RuPdAl2 (Fm-3m); r2SCAN; electron-phonon mass enhancement parameter λ 0.199; average distance an electron travels between collisions at 300 K 29.25 nm